DFT results

Within r2SCAN, Mo4InB4 (Immm) is found to have a calculated energy band gap of 0.0 eV.